First-principles data

monoclinic V2Te2O9 in P2_1/c, H_{i}
functional: r²SCAN with HSE06 band edges
zero phonon line (hole capture at charge 0): 2.10 eV
relaxation energy (hole capture at charge 0): 0.75 eV
mean phonon energy (hole capture at charge 0): 76 meV
classical barrier to nonradiative capture (hole capture at charge 0): 0.61 eV
emission peak if radiative (hole capture at charge 0): 1.35 eV
emission width at 300 K (hole capture at charge 0): 0.59 eV

double perovskite Sr2YbSbO6, (010) face, O termination above O and SrO
functional: r2SCAN
outer atoms move out from slab middle (O): -0.34 Å

antifluorite K2PtCl6, Pt_{i}, in equilibrium with the phases into which the crystal would decompose
functional: r²SCAN+rVV10 with HSE06 band edges
remark: further charges may be stable
formation energy with Fermi level at valence band top (charge +4): -2.29 eV
formation energy with Fermi level at valence band top (charge +3): -1.75 eV
formation energy with Fermi level at valence band top (charge +2): -1.37 eV
formation energy with Fermi level at valence band top (charge +1): 0.16 eV
formation energy with Fermi level at valence band top (charge 0): 2.12 eV
formation energy with Fermi level at valence band top (charge -1): 4.49 eV

tetragonal LaAsOSe2 in P4/nmm
functional: r²SCAN+rVV10
exfoliation energy: 31.3 meV/Å²
exfoliation energy: 49 meV/atom
layer ionisation energy: 5.77 eV
layer electron affinity: 5.52 eV
layer thickness between outermost nuclei: 11.20 Å

orthorhombic rubidium gadolinium copper sulfide RbGd2CuS4 in Cmcm, (001) face, S termination above Gd, from the bulk band edges
functional: HSE06
electron affinity: 3.68 eV

FePt4 in I4/m, (121) surface, ending in FePt4 over FePt4
functional: r2SCAN
moment within spheres of topmost atoms (Pt): 0.32 μB
moment within spheres of topmost atoms (Fe): 3.56 μB

monoclinic CuAlTeSe in Cc, (110) face, Se termination above Al, Se and Al, from the bulk band edges
functional: HSE06
electron affinity: 3.57 eV

tetragonal Y2Hf2O5Se2 in I4/mmm, V_{Hf}
functional: r²SCAN with HSE06 band edges
remark: further charges may be stable
unpaired electrons (charge -3): 1
unpaired electrons (charge -4): 0.00

BaRh2Si9 in C2/c, (010) surface, ending in half a plane of Si over Ba, from the bulk band edges
functional: HSE06
ionization energy: 4.61 eV

Be2SeS in I-42d, N on Se's site
functional: HSE06
transition level above valence band (0/-1): 0.14 eV
transition level below conduction band (0/-1): 3.56 eV

orthorhombic yttrium silver selenide YAgSe2 in P2_12_12_1, N_{Se}, site 4a at 0.23 0.99 0.53, in the growth that favours it most
functional: r²SCAN with HSE06 band edges
formation energy with Fermi level in mid gap: 2.04 eV

GdNi0.75Fe0.25O3 in Pnma, substitutionally disordered alloy
functional: r²SCAN+U
mean nearest neighbour distances (Ni–O): 1.98 Å
mean nearest neighbour distances (Fe–O): 1.96 Å

angelellite (Fe4O3(AsO4)2) in P-1, (10-2) face, O termination above O
functional: r²SCAN+U
computed gap at face: 2.40 eV

rhombohedral SbAsTeSe2 in R3m, V_{Te}
functional: HSE06
remark: further charges may be stable
transition level above valence band (+2/+1): 0.48 eV
transition level below conduction band (+2/+1): 0.00 eV
transition level above valence band (+1/0): 0.48 eV
transition level below conduction band (+1/0): 0.00 eV

Cs3AsS4 in Pnma, Cl on S's site, site 4c at 0.21 0.25 0.75, in the growth that favours it most
functional: r²SCAN+rVV10 with HSE06 band edges
formation energy with Fermi level in mid gap: 1.05 eV

monoclinic calcium gallium nitride Ca3Ga2N4 in C2/c, H_{i}
functional: DD-RSH-CAM
transition level above valence band (+1/-1): 2.45 eV
transition level below conduction band (+1/-1): 1.09 eV